K2CuAs in Cmcm
functional: r2SCAN+rVV10
calculated Kane energy of the transition across the least direct gap: 0.26 eV

Sc3IF8 in I4mm
functional: DFT-r2SCAN
electronic permittivity: 2.71
lowest optical vibration: -13 cm⁻¹
highest vibration at Γ, with the longitudinal shift: 660 cm⁻¹
largest principal refractive index: 1.65
largest principal Born charge of Sc: 4.92 e

FeB-type LaSi in No. 62
functional: DFT-r2SCAN
density: 5.35 g/cm³
lab value: density = 5.386 g/cm³ (orthorhombic, X-ray density)

Cs4BaI6 in P4/mmm
functional: DFT-r2SCAN
electronic permittivity: 3.35

Li$_2$HgSn in No. 123
functional: DFT (LDA)
density: 7.91 g/cm³
states at Fermi level: 0.28 per eV per atom

BiHg2Cl5 in Pmc21
functional: DFT-r2SCAN
magnetic moment: 0.0 μB/atom

Pb(SCN)Cl in No. 2, gap: HSE06, wavelength: 589, thickness: 500
functional: PBE with spin-orbit coupling, by independent particles and with the shift to HSE06's gap, where absorption reaches 1 per μm
remark: by direct transitions alone, 0.07 eV above the indirect gap
photon energy at which absorption reaches 1 per μm with spin-orbit coupling: 3.28 eV

AgAl$_2$PSe$_2$ in No. 119
functional: r2SCAN+rVV10
formation energy: -0.7 eV/atom

AlB2-type BaGa$_2$ in No. 191
functional: r2SCAN+rVV10, for the best-conducting or the mean polarisation
remark: above a zero of ε1 at 0.77 eV that is too damped to count
energy of the lowest plasmon for the best-conducting or the mean polarisation: 2.01 eV

SbCl3 in P63/mmc
functional: HSE06+D3
formation energy: -0.8 eV/atom
lab value: SbCl3 (Pnma): formation enthalpy = -382.2 kJ/mol (298.15 K)

BiRhSe in No. 198
functional: DFT-PBEsol
volume: 21 Å³/atom

Be(N$_3$)Cl in No. 62
functional: r2SCAN+rVV10
static dielectric constant: 4

ZrTa$_3$H$_4$ in No. 10
functional: DFT-r2SCAN
formation energy: -0.3 eV/atom

Y2TcCH5 in I4mm
functional: a learned potential, on a structure that the potential relaxed and DFT didn't
volume by a learned potential, on a structure that it relaxed and DFT didn't: 10.49 Å³ per atom
formation energy by a learned potential, on a structure that it relaxed and DFT didn't: -0.339 eV per atom
energy above rivals by a learned potential, on a structure that it relaxed and DFT didn't: 239 meV per atom

Zr$_4$PSBr$_4$ in No. 6
functional: DFT (LDA)
magnetic moment: 0.0 μB/atom

KNa$_2$BP$_2$ in No. 139
functional: r2SCANh
formation energy: -0.5 eV/atom